First-principles data

When initially bare wurtzite ZnO(10-10), after adsorbing 3.0 HF per nm² (1.34 nm² cell) is calculated with r2SCAN+rVV10 (remark: from a provisional projection), the mean F-Zn ICOHP for added F bonded to 1 Zn is -2.09 eV and the ICOBI bond index of the F–Zn bonds, averaged over added F with Zn coordination number 1 is 0.25.

We ran r2SCAN+rVV10 on a rearranged form of amorphous InGaZnO4 with OH, after replacing 6.9 OH per nm² by F (1.16 nm² cell) (remark: from a provisional projection; one patch of a glass that a learned potential made) and found that its mean F-Zn ICOHP for added F bonded to 2 Zn is -1.69 eV and its ICOBI bond index of the F–Zn bonds, averaged over added F with Zn coordination number 2 is 0.19.